MoO2Cl2 (Cc) was studied in r2SCAN with independent particles and HSE06's gap, where its Abbe number equals 10.0, its spread of the onset of absorption between polarisations equals 0.12 eV, its electronic permittivity by independent particles equals 4.50, its limiting solar efficiency of a film 500 nm thick equals 1.5 % and its absorption coefficient at 589 nm equals 0.00 per μm.
Cu4Mg2HfTiO8 (C2) was studied in r2SCAN with independent particles and HSE06's gap, where its Abbe number equals 9.8, its spread of the onset of absorption between polarisations equals 0.01 eV, its electronic permittivity by independent particles equals 5.01, its limiting solar efficiency of a film 500 nm thick equals 4.0 % and its absorption coefficient at 589 nm equals 0.00 per μm.